Computed values

With DFT (r2SCAN), we obtain for Hf4PdAu (P4/mmm) an interband ε2 averaged over 800–2500 nm of 35.
With DFT (r2SCAN), we obtain for ScPtGaGe (Cmc21) an interband ε2 averaged over 800–2500 nm of 27.
Calculations on CaCo (R-3m) with r2SCAN+rVV10 yield an interband ε2 averaged over 800–2500 nm of 23.
Calculations on Ti5Mn2Ga (I4/mmm) with DFT (r2SCAN) yield an interband ε2 averaged over 800–2500 nm of 35.
With r2SCAN+rVV10, we obtain for LaPtSb (P63mc) an interband ε2 averaged over 800–2500 nm of 17.
Calculations on Sc2Rh5ZnB2 (P4/mbm) with DFT (r2SCAN) yield an interband ε2 averaged over 800–2500 nm of 26.
Calculations on Pd6GaBi (P4/mmm) with DFT (r2SCAN) yield an interband ε2 averaged over 800–2500 nm of 45.
With DFT (r2SCAN), we obtain for Hf3Au4Si2 (P-62m) an interband ε2 averaged over 800–2500 nm of 23.
Calculations on Ca2Ag2Zn (P4/mbm) with DFT (r2SCAN) yield an interband ε2 averaged over 800–2500 nm of 32.
With DFT (r2SCAN), we obtain for Ru2InSn (P4/mmm) an interband ε2 averaged over 800–2500 nm of 6.1.
With DFT (r2SCAN), we obtain for DyMo6S8 Chevrel phase an interband ε2 averaged over 800–2500 nm of 3.0.
Calculations on Cu6Au5Ge (Immm) with DFT (r2SCAN) yield an interband ε2 averaged over 800–2500 nm of 48.
Calculations on Pt3Cu4Zn (Immm) with DFT (r2SCAN) yield an interband ε2 averaged over 800–2500 nm of 42.
Calculations on Ag8GaAl2 (C2/m) with DFT (r2SCAN) yield an interband ε2 averaged over 800–2500 nm of 36.
Calculations on SmZn12 (I4/mmm) with DFT (r2SCAN) yield an interband ε2 averaged over 800–2500 nm of 41.
With DFT (r2SCAN), we obtain for Ca4CuAgN2 (Amm2) an interband ε2 averaged over 800–2500 nm of 8.0.
With DFT (r2SCAN), we obtain for SrMg8Ag4 (I4/mmm) an interband ε2 averaged over 800–2500 nm of 41.
With DFT (r2SCAN), we obtain for BaMgIrGa2 (P4/mmm) an interband ε2 averaged over 800–2500 nm of 7.2.
Calculations on Fe2MnGa (I4/mmm) with DFT (r2SCAN) yield an interband ε2 averaged over 800–2500 nm of 43.
Calculations on MoCuAl2 (Cmmm) with DFT (r2SCAN) yield an interband ε2 averaged over 800–2500 nm of 24.
With DFT (r2SCAN), we obtain for CrMn2InN (P4/mmm) an interband ε2 averaged over 800–2500 nm of 27.
Calculations on Hf2RhSi2 (P4/mbm) with DFT (r2SCAN) yield an interband ε2 averaged over 800–2500 nm of 17.
Calculations on Pd8Ga2Sn (C2/m) with DFT (r2SCAN) yield an interband ε2 averaged over 800–2500 nm of 35.
Calculations on Cu3Au4 (C2/m) with DFT (r2SCAN) yield an interband ε2 averaged over 800–2500 nm of 13.